Computed values

- Ti (space group P63/mmc), Ga on Ti's site at the prismatic ⟨a⟩ edge dislocation, Burgers vector 1/3⟨11-20⟩, line along [0001], glide plane (1-100), one defect per 9.2 Å of line: DFT-PBEsol nearest-neighbor distance of Ga in the bulk 2.81 Å, Löwdin partial charge of Ga in bulk material -1.10 e
- gallium interstitial in hydrogenated SiCN glass, 39 at.% hydrogen, charge state +3, averaged over the lowest-energy site in each cell: DFT-r2SCAN (remark: this method missed its lab check; the glass is a bond-switching model) d_NN of Ga 1.74 Å
- Ga atom dissolved interstitially in amorphous AlN, charge state +3, averaged over the lowest-energy site in each cell: DFT-r2SCAN (remark: this method missed its lab check; a learned potential made the glass) d_NN of Ga 1.91 Å
- single Ga interstitial in bond-switching amorphous SiO2 of ordinary density, charge state +3, averaged over the lowest-energy site in each cell: DFT-r2SCAN (remark: this method missed its lab check; the glass is a bond-switching model) d_NN of Ga 1.88 Å
- additional Ga atom dissolved in a-SiC:H (42% H), charge state +1, averaged over the lowest-energy site in each cell: DFT-r2SCAN (remark: this method missed its lab check; the glass is a bond-switching model) d_NN of Ga 2.00 Å
- aluminum (Al) (space group Fm-3m), Ga solute substituting for Al at the edge dislocation with Burgers vector 1/2⟨110⟩, Burgers vector b = 1/2⟨110⟩, ξ = ⟨112⟩, glide on (111), linear defect density of 1 per 9.8 Å: DFT-PBEsol shortest bond length of Ga at the dislocation core 2.73 Å, Löwdin charge on Ga at the dislocation core -0.22 e, separation between the most favourable binding site and the centre of the dislocation core 1.7 Å, excess Voronoi volume of its most stable site in the clean dislocation core 7.5 %
- germanium (Ge) (space group Fd-3m), gallium on the germanium site at the undissociated screw dislocation, Burgers vector 1/2⟨110⟩, line along ⟨110⟩, core structure: glide set, reconstructed with a double period, one defect per 16.1 Å of line: DFT-r2SCAN shortest interatomic distance from Ga in the bulk crystal (charge state -1) 2.43 Å, Löwdin atomic charge on Ga in the bulk (q = -1) -0.12 e
- Si (space group Fd-3m), Ga on Si's site at the 90° Shockley partial, Burgers vector 1/6⟨112⟩, line along ⟨110⟩, glide plane (111), core structure: glide set, with the double-period reconstruction, one defect per 15.4 Å of line: DFT-r2SCAN shortest interatomic distance from Ga in the bulk crystal (charge state -1) 2.38 Å, Löwdin atomic charge on Ga in the bulk (q = -1) -0.26 e
- gallium interstitial in hydrogenated SiCN glass, 21 at.% hydrogen, charge state +1, averaged over the lowest-energy site in each cell: DFT-r2SCAN (remark: this method missed its lab check; the glass is a bond-switching model; the guest binds to a flaw of the glass in some cells) d_NN of Ga 1.87 Å
- indium(III) phosphide (InP) (space group F-43m), gallium on the phosphorus site at the undissociated screw dislocation, Burgers vector 1/2⟨110⟩, line along ⟨110⟩, core structure: glide set, reconstructed with a double period, one defect per 16.7 Å of line: DFT-r2SCAN shortest bond length of Ga at the dislocation core in the 0 charge state 2.36 Å, net atomic charge of Ga at the dislocation core from Löwdin population analysis, charge state 0 -0.03 e, distance from the dislocation core center to the most stable site, q = 0 0.6 Å, ΔV/V (Voronoi) of its most favorable site in the clean core (q = 0) -3.9 %
- gallium(III) arsenide (GaAs) (space group F-43m), gallium on the arsenic site at the undissociated screw dislocation, Burgers vector 1/2⟨110⟩, line along ⟨110⟩, core structure: glide set, reconstructed with a double period, one defect per 16.0 Å of line: DFT-r2SCAN shortest bond length of Ga at the dislocation core in the 0 charge state 2.4 Å, net atomic charge of Ga at the dislocation core from Löwdin population analysis, charge state 0 0.04 e, distance from the dislocation core center to the most stable site, q = 0 0.9 Å, ΔV/V (Voronoi) of its most favorable site in the clean core (q = 0) 5.6 %
- silicon carbide (SiC) (space group P63mc), Si-site Ga at the Si-core 90° partial (Shockley type, basal plane), 4H polytype, Burgers vector 1/3⟨1-100⟩, line along ⟨11-20⟩, glide plane (0001), core structure: glide set, with the double-period reconstruction, one defect per 12.3 Å of line: DFT-r2SCAN shortest bond length of Ga at the dislocation core in the -1 charge state 2.04 Å, net atomic charge of Ga at the dislocation core from Löwdin population analysis, charge state -1 0.55 e, distance from the dislocation core center to the most stable site, q = -1 2.0 Å, ΔV/V (Voronoi) of its most favorable site in the clean core (q = -1) 8.1 %